HISS run on BaSr3Sn2S8 [No. 5] finished: atomic volume = 28.4 Å3/atom